First-principles data

Crystal  Space group  Method  Result
Ge2 Y2 Zr1  No. 127  r2SCAN  4p orbital population per Ge atom (occupied states) 3.1; germanium 4p band centre (filled states only, Fermi level at zero) -2.46 eV
FeAsSe  P21  r2SCAN  4p orbital population per Se atom (occupied states) 4.3; barycentre of the filled part of the Se 4p band referenced to the valence band edge E$_{v}$ -4.08 eV
B4 V1 Y1  No. 191  r2SCAN  4d orbital population per Y atom (occupied states) 2.2; yttrium 4d band centre (filled states only, Fermi level at zero) -3.03 eV; 3d orbital population per V atom (occupied states) 3.8; vanadium 3d band centre (filled states only, Fermi level at zero) -3.07 eV; 2p orbital population per B atom (occupied states) 2.5; boron 2p band centre (filled states only, Fermi level at zero) -4.79 eV
KS2AtO8  C2/m  r2SCAN  3p orbital population per K atom (occupied states) 6.0; barycentre of the filled part of the K 3p band referenced to the valence band edge E$_{v}$ -10.94 eV; 3p orbital population per S atom (occupied states) 1.2; barycentre of the filled part of the S 3p band referenced to the valence band edge E$_{v}$ -6.30 eV; 6p orbital population per At atom (occupied states) 3.2; barycentre of the filled part of the At 6p band referenced to the valence band edge E$_{v}$ -2.73 eV
La3Hf  I4/mmm  r2SCAN  5d orbital population per Hf atom (occupied states) 2.5; hafnium 5d band centre (filled states only, Fermi level at zero) -0.88 eV; 5d orbital population per La atom (occupied states) 2.5; lanthanum 5d band centre (filled states only, Fermi level at zero) -1.08 eV; 4f orbital population per La atom (occupied states) 0.1; lanthanum 4f band centre (filled states only, Fermi level at zero) -0.63 eV
TiW  Cmmm  r2SCAN  3d orbital population per Ti atom (occupied states) 2.9; titanium 3d band centre (filled states only, Fermi level at zero) -1.34 eV; 5d orbital population per W atom (occupied states) 5.1; tungsten 5d band centre (filled states only, Fermi level at zero) -2.01 eV
Fr2 H4 Ni1  No. 136  r2SCAN  3d orbital population per Ni atom (occupied states) 8.9; barycentre of the filled part of the Ni 3d band referenced to the valence band edge E$_{v}$ -0.69 eV; 1s orbital population per H atom (occupied states) 1.4; barycentre of the filled part of the H 1s band referenced to the valence band edge E$_{v}$ -2.91 eV
Ga5 Mg1 Pd1  No. 123  r2SCAN  4d orbital population per Pd atom (occupied states) 9.2; palladium 4d band centre (filled states only, Fermi level at zero) -4.24 eV; 4s orbital population per Ga atom (occupied states) 1.2; gallium 4s band centre (filled states only, Fermi level at zero) -6.25 eV; 4p orbital population per Ga atom (occupied states) 2.1; gallium 4p band centre (filled states only, Fermi level at zero) -4.03 eV
P3 Pd7 Sc1 Sr2  No. 119  r2SCAN  3d orbital population per Sc atom (occupied states) 1.6; scandium 3d band centre (filled states only, Fermi level at zero) -2.83 eV; 4d orbital population per Pd atom (occupied states) 9.3; palladium 4d band centre (filled states only, Fermi level at zero) -3.30 eV; 3p orbital population per P atom (occupied states) 4.0; phosphorus 3p band centre (filled states only, Fermi level at zero) -3.67 eV
Ga4 Mg2 Sn1  No. 2  r2SCAN  5p orbital population per Sn atom (occupied states) 2.7; tin 5p band centre (filled states only, Fermi level at zero) -2.87 eV
F5 N3 O1 Zr4  No. 14  r2SCAN  2p orbital population per F atom (occupied states) 5.6; barycentre of the filled part of the F 2p band referenced to the valence band edge E$_{v}$ -5.35 eV
Ba1 Cu2 O7 Sr1 Tl1 Y1  No. 6  r2SCAN+U  4d orbital population per Y atom (occupied states) 1.2; barycentre of the filled part of the Y 4d band referenced to the valence band edge E$_{v}$ -3.41 eV; 3d orbital population per Cu atom (occupied states) 9.2; barycentre of the filled part of the Cu 3d band referenced to the valence band edge E$_{v}$ -3.87 eV; 2p orbital population per O atom (occupied states) 5.1; barycentre of the filled part of the O 2p band referenced to the valence band edge E$_{v}$ -2.38 eV
Ag1 Al1 Zn2  No. 25  r2SCAN  4d orbital population per Ag atom (occupied states) 9.8; silver 4d band centre (filled states only, Fermi level at zero) -5.83 eV; 3d orbital population per Zn atom (occupied states) 10; zinc 3d band centre (filled states only, Fermi level at zero) -8.12 eV; 3p orbital population per Al atom (occupied states) 3.0; aluminum 3p band centre (filled states only, Fermi level at zero) -4.43 eV
Rh7 Sn3  No. 12  r2SCAN  4d orbital population per Rh atom (occupied states) 8.4; rhodium 4d band centre (filled states only, Fermi level at zero) -2.50 eV; 5s orbital population per Sn atom (occupied states) 1.3; tin 5s band centre (filled states only, Fermi level at zero) -8.40 eV; 5p orbital population per Sn atom (occupied states) 2.5; tin 5p band centre (filled states only, Fermi level at zero) -4.31 eV
Ba1 Ge1 Se2  No. 26  r2SCAN+rVV10  5p orbital population per Ba atom (occupied states) 6.0; barycentre of the filled part of the Ba 5p band referenced to the valence band edge E$_{v}$ -12.31 eV; 4s orbital population per Ge atom (occupied states) 1.7; barycentre of the filled part of the Ge 4s band referenced to the valence band edge E$_{v}$ -6.99 eV; 4p orbital population per Ge atom (occupied states) 2.2; 4p orbital population per Se atom (occupied states) 4.9
Ag1 Ba1 F6 Zn1  No. 5  r2SCAN  2p orbital population per F atom (occupied states) 5.8; barycentre of the filled part of the F 2p band referenced to the valence band edge E$_{v}$ -2.92 eV